{"formula": "SnI₂O₆F₂", "sg": "P2₁, #4", "case": "two-dimensional structure, number of layers: 1", "xc": "TM", "CBM depth below vacuum [eV]": 3.50}
{"formula": "CaInO₂Cl", "sg": "C2/m, #12", "case": "(100) slab, 16.2 Å slab", "xc": "HISS", "CBM depth below vacuum [eV]": 3.67}
{"formula": "W2Se3Te", "sg": "P2/m", "case": "sheet, 1 layer", "xc": "HSE06+D3(BJ)", "remark": "doubtful", "CBM depth below vacuum [eV]": 3.67}
{"formula": "triclinic thallium antimony disulfide", "case": "(001) slab, 11.2 Å slab", "xc": "PBEsol", "CBM depth below vacuum [eV]": 3.97}
{"formula": "CaTiN₂", "sg": "Pmmn, #59", "case": "(100) slab, 7.2 Å slab", "xc": "optB88-vdW", "CBM depth below vacuum [eV]": 2.34}
{"formula": "zinc orthosilicate (Zn₂SiO₄)", "sg": "I4̄2m, #121", "case": "(100) slab, 4.7 Å slab", "xc": "r²SCAN", "CBM depth below vacuum [eV]": 4.69}
{"formula": "Na3BrI2", "sg": "Immm", "case": "(001) surface, 13.3 Å film", "xc": "HSEsol", "CBM depth below vacuum [eV]": 2.39}
{"formula": "RbNa₅As₂", "sg": "Immm, #71", "case": "(010) slab, 13.4 Å slab", "xc": "HSE06", "CBM depth below vacuum [eV]": 2.28}
{"formula": "Ag₃PTe₄", "sg": "Pmn2₁, #31", "case": "(110) slab, 11.3 Å slab", "xc": "PBEsol", "CBM depth below vacuum [eV]": 4.31}
{"formula": "LiAuH2", "sg": "R-3m", "case": "(11-20) surface, 7.8 Å film", "xc": "PBEsol", "CBM depth below vacuum [eV]": 3.81}
{"formula": "SrAs", "sg": "P6̄m2, #187", "case": "(112̄0) slab, 14.4 Å slab", "xc": "HSE06", "remark": "doubtful: this k-mesh is coarse for a metal", "CBM depth below vacuum [eV]": 2.33}
{"formula": "CaLa2HfO6", "sg": "P21/c", "case": "(010) surface, 11.9 Å film", "xc": "r²SCAN", "CBM depth below vacuum [eV]": 1.76}
{"formula": "Rb₂Te₅", "sg": "C2/m, #12", "case": "(110) slab, 6.7 Å slab", "xc": "rMS-RPBEl", "CBM depth below vacuum [eV]": 2.36}
{"formula": "FrRbCu2Te2", "sg": "Cm", "case": "(010) surface, 6.5 Å film", "xc": "HSE06", "CBM depth below vacuum [eV]": 2.20}
{"formula": "IrAsTe", "sg": "Pca21", "case": "(010) surface, 6.2 Å film", "xc": "HISS+SOC", "CBM depth below vacuum [eV]": 4.05}
{"formula": "SrPb₂Te₃", "sg": "P3̄m1, #164", "case": "(112̄0) slab, 6.9 Å slab", "xc": "r²SCAN", "CBM depth below vacuum [eV]": 3.70}